Computed values

MACE-MPA-0 (machine-learned potential) predicts that BaPtPb3 [I4mm] has a bulk modulus K of 40 GPa.

r²SCAN+D3(BJ)-ATM predicts that orthorhombic monostrontium ruthenate [No. 74] has a computed VBM–CBM gap of 0.00 eV. Experimentally, SrRuO3 (phase not stated) has a band gap of 0 eV (metallic, no gap).